Ir-Pt compound IrPt (P-6m2)
functional: r2SCAN
DOS within ~0.2 eV of E_F: 1.658 states/eV per atom
⟨v_F⟩: 3.422 10⁵ m/s
ħω_p (directional average): 7.205 eV
in-plane Drude plasma frequency: 7.224 eV
ω_p ∥ c: 7.166 eV
direction-averaged resistivity scaling figure of merit (ρ_0λ): 4.660 10⁻¹⁶ Ω m²

B32 LiGa
functional: PBEsol
remark: doubtful
DOS within ~0.2 eV of E_F: 0.126 states/eV per atom

CaRu2P2 (I4/mmm)
functional: LDA (VWN)
DOS within ~0.2 eV of E_F: 0.286 states/eV per atom

Sr-Ga compound SrGa2 (P6/mmm)
functional: r2SCAN+D3(BJ)-ATM
DOS within ~0.2 eV of E_F: 0.392 states/eV per atom
⟨v_F⟩: 5.746 10⁵ m/s

Ta (Im-3m), pressure: 8 GPa
functional: WC
DOS within ~0.2 eV of E_F: 1.262 states/eV per atom
⟨v_F⟩: 6.384 10⁵ m/s

titanium niobium carbide (TiNbC2) (R-3m)
functional: PBEsol
DOS within ~0.2 eV of E_F: 0.313 states/eV per atom
⟨v_F⟩: 6.219 10⁵ m/s

AlB2-type TaB2 (P6/mmm)
functional: LDA
DOS within ~0.2 eV of E_F: 0.315 states/eV per atom
⟨v_F⟩: 9.082 10⁵ m/s
ħω_p (directional average): 9.186 eV
in-plane Drude plasma frequency: 9.089 eV
ω_p ∥ c: 9.376 eV
direction-averaged resistivity scaling figure of merit (ρ_0λ): 5.744 10⁻¹⁶ Ω m²

niobium vanadium carbide (NbVC2) (P3m1), constrained to the NbSiC2 lattice
functional: PBE
DOS within ~0.2 eV of E_F: 0.785 states/eV per atom
⟨v_F⟩: 3.378 10⁵ m/s

TiTaN2 (P-6m2), on the lattice of HfTaN2
functional: r2SCAN
DOS within ~0.2 eV of E_F: 0.486 states/eV per atom
⟨v_F⟩: 3.440 10⁵ m/s
ħω_p (directional average): 3.938 eV
in-plane Drude plasma frequency: 3.166 eV
ω_p ∥ c: 5.146 eV
direction-averaged resistivity scaling figure of merit (ρ_0λ): 12.62 10⁻¹⁶ Ω m²

calcium palladium silicide (CaPd2Si2) (I4/mmm), constrained to the CaNi2Si2 lattice
functional: AM05
DOS within ~0.2 eV of E_F: 0.529 states/eV per atom

B19 WIr (Pmma)
functional: r2SCAN
DOS within ~0.2 eV of E_F: 0.590 states/eV per atom
⟨v_F⟩: 6.062 10⁵ m/s

Li-Cu-Pb compound Li2CuPb (F-43m)
functional: PBEsol
DOS within ~0.2 eV of E_F: 0.259 states/eV per atom
⟨v_F⟩: 10.12 10⁵ m/s
Voigt–Reuss–Hill shear modulus: 28.37 GPa
isotropic Young's modulus in the Voigt–Reuss–Hill (VRH) scheme: 71.76 GPa
elastic stiffness constant C11: 67.90 GPa
elastic stiffness constant C12: 42.34 GPa